Computed values

formula, symmetry, system, functional, remark, work function Φ [eV], lab value
tellurium, Pm-3m, "(001)-oriented surface, 9.5 Å film", HSE06 hybrid DFT, doubtful, 4.49, "Te (P3121): work function 4.7 eV (polycrystal, preferred literature value)"
In, P4132, "(001) surface, 8.1 Å film", r2SCAN meta-GGA, -, 4.00, In (phase not stated): work function 4.12 eV (polycrystal or average over low-index faces)